First-principles data

Compound & Space group & Theory & Remark & Result \\
\hline
Ge$_{2}$OsSi$_{21}$O$_{48}$ & C2, monoclinic & r2SCAN & - & maximum local moment m$_{max}$ 0.84 μ_B; μ$_{0M}$ 0.03 T \\
TiCoNi$_{2}$ & Amm2, orthorhombic & r2SCAN & - & maximum local moment m$_{max}$ 1.23 μ_B; μ$_{0M}$ 0.23 T; magnitude of the spin polarization at the Fermi level 74 %; energetic preference for ferromagnetism over the lowest-lying alternative ordering 24 meV per magnetic atom \\
Mg$_{24}$CdZn$_{4}$Ni$_{3}$O$_{32}$ & I4/mmm, tetragonal & r²SCAN+U & the magnetic order is undecided & maximum local moment m$_{max}$ 1.65 μ_B; μ$_{0M}$ 0.04 T; energetic preference for ferromagnetism over the lowest-lying alternative ordering -65 meV per magnetic atom \\
Mn2CoGe5 & P-4n2 & r2SCAN & the magnetic order is undecided & maximum local moment m$_{max}$ 3.16 μ_B; μ$_{0M}$ 0.06 T; magnitude of the spin polarization at the Fermi level 62 %; energetic preference for ferromagnetism over the lowest-lying alternative ordering -92 meV per magnetic atom \\
monazite-type lanthanum chromate(V) & - & r²SCAN+rVV10 & - & maximum local moment m$_{max}$ 0.75 μ_B; μ$_{0M}$ 0.14 T; energetic preference for ferromagnetism over the lowest-lying alternative ordering 2 meV per magnetic atom \\
HoCu3Fe4O12 & Im-3 & r2SCAN & 4f moments left out & maximum local moment m$_{max}$ 3.35 μ_B; μ$_{0M}$ 0.85 T; magnitude of the spin polarization at the Fermi level 79 %; energetic preference for ferromagnetism over the lowest-lying alternative ordering 16 meV per magnetic atom \\
tetragonal Co2DyGe2 & I4/mmm, no. 139 & r2SCAN & 4f moments left out & maximum local moment m$_{max}$ 0.90 μ_B; μ$_{0M}$ 0.00 T; magnitude of the spin polarization at the Fermi level 0.00 %; energetic preference for ferromagnetism over the lowest-lying alternative ordering -28 meV per magnetic atom \\
Gd$_{2}$InGe$_{2}$ & P4/mbm, tetragonal & r2SCAN & - & maximum local moment m$_{max}$ 7.12 μ_B; μ$_{0M}$ 0.00 T; magnitude of the spin polarization at the Fermi level 0.00 %; energetic preference for ferromagnetism over the lowest-lying alternative ordering -22 meV per magnetic atom \\
LuNi$_{5}$ & P6/mmm, hexagonal & r2SCAN & - & maximum local moment m$_{max}$ 0.52 μ_B; μ$_{0M}$ 0.30 T; magnitude of the spin polarization at the Fermi level 52 %; energetic preference for ferromagnetism over the lowest-lying alternative ordering 26 meV per magnetic atom \\
Sr$_{2}$CuF$_{6}$ & Cmce, orthorhombic & r²SCAN+U+rVV10 & the magnetic order is undecided & maximum local moment m$_{max}$ 0.79 μ_B; μ$_{0M}$ 0.09 T; energetic preference for ferromagnetism over the lowest-lying alternative ordering 0.0 meV per magnetic atom \\
Bi$_{4}$Ru$_{6}$O$_{19}$ & P1, triclinic & r2SCAN & - & maximum local moment m$_{max}$ 0.92 μ_B; μ$_{0M}$ 0.00 T \\
Mn$_{2}$Fe$_{4}$GeSi & R$\bar{3}$m, rhombohedral & r2SCAN & - & maximum local moment m$_{max}$ 2.84 μ_B; μ$_{0M}$ 0.00 T; magnitude of the spin polarization at the Fermi level 0.00 %; energetic preference for ferromagnetism over the lowest-lying alternative ordering -108 meV per magnetic atom \\
Ba$_{2}$YFeO$_{5}$ & P2$_{1}$/c, monoclinic & r2SCAN & - & maximum local moment m$_{max}$ 3.61 μ_B; μ$_{0M}$ 0.00 T; energetic preference for ferromagnetism over the lowest-lying alternative ordering -6 meV per magnetic atom \\
Rb$_{3}$PdNb$_{4}$(PO$_{4}$)$_{8}$ & P1, triclinic & HSE06 & the magnetic order is undecided & maximum local moment m$_{max}$ 0.78 μ_B; μ$_{0M}$ 0.01 T \\
Bi$_{24}$TcSb$_{7}$Se$_{48}$ & Cm, monoclinic & r²SCAN+rVV10 & the magnetic order is undecided & maximum local moment m$_{max}$ 1.38 μ_B; μ$_{0M}$ 0.01 T; energetic preference for ferromagnetism over the lowest-lying alternative ordering 0.0 meV per magnetic atom \\
Ba$_{8}$Ca$_{8}$Mo$_{7}$PoF$_{56}$ & P1, triclinic & r²SCAN+U & the magnetic order is undecided & maximum local moment m$_{max}$ 1.73 μ_B; μ$_{0M}$ 0.21 T; energetic preference for ferromagnetism over the lowest-lying alternative ordering 0.0 meV per magnetic atom \\
Zr$_{4}$Co$_{3}$Ni & Im$\bar{3}$m, cubic & r2SCAN & - & maximum local moment m$_{max}$ 1.54 μ_B; μ$_{0M}$ 0.26 T; magnitude of the spin polarization at the Fermi level 27 %; energetic preference for ferromagnetism over the lowest-lying alternative ordering 31 meV per magnetic atom \\
Ce$_{3}$Pd$_{6}$Sb$_{5}$ & Pmmn, orthorhombic & r2SCAN & - & maximum local moment m$_{max}$ 0.99 μ_B; μ$_{0M}$ 0.00 T; magnitude of the spin polarization at the Fermi level 0.00 %; energetic preference for ferromagnetism over the lowest-lying alternative ordering -38 meV per magnetic atom \\
Bi$_{2}$OsO$_{6}$ & C2/c, monoclinic & r2SCAN & - & maximum local moment m$_{max}$ 0.45 μ_B; μ$_{0M}$ 0.00 T; magnitude of the spin polarization at the Fermi level 0.00 %; energetic preference for ferromagnetism over the lowest-lying alternative ordering -5 meV per magnetic atom \\
InCrTeO$_{6}$ & P321, trigonal & r²SCAN+U+rVV10 & the magnetic order is undecided & maximum local moment m$_{max}$ 2.44 μ_B; μ$_{0M}$ 0.11 T; energetic preference for ferromagnetism over the lowest-lying alternative ordering -3 meV per magnetic atom \\
Sr$_{5}$Ga$_{3}$ & I4/mcm, tetragonal & r2SCAN & - & maximum local moment m$_{max}$ 0.21 μ_B; μ$_{0M}$ 0.02 T; magnitude of the spin polarization at the Fermi level 46 %; energetic preference for ferromagnetism over the lowest-lying alternative ordering 13 meV per magnetic atom \\
GdNi$_{7}$O$_{12}$ & Im$\bar{3}$, cubic & r²SCAN+U & the magnetic order is undecided & maximum local moment m$_{max}$ 6.94 μ_B; μ$_{0M}$ 0.87 T; magnitude of the spin polarization at the Fermi level 100 %; energetic preference for ferromagnetism over the lowest-lying alternative ordering 1 meV per magnetic atom \\
Al$_{7}$Ta$_{16}$SbO$_{48}$ & Fmmm, orthorhombic & r2SCAN & the magnetic order is undecided & maximum local moment m$_{max}$ 0.18 μ_B; μ$_{0M}$ 0.03 T; energetic preference for ferromagnetism over the lowest-lying alternative ordering -5 meV per magnetic atom \\
NiCoTe$_{2}$ & P$\bar{3}$m1, trigonal & r2SCAN & - & maximum local moment m$_{max}$ 1.43 μ_B; μ$_{0M}$ 0.00 T; magnitude of the spin polarization at the Fermi level 0.00 % \\